{"compound": "Y4CSeS2", "space_group": "P2/m", "method": "PBEsol", "θ_D^el [K]": 427.9}
{"compound": "V2AuC", "space_group": "R3m", "method": "PBEsol", "θ_D^el [K]": 431.6}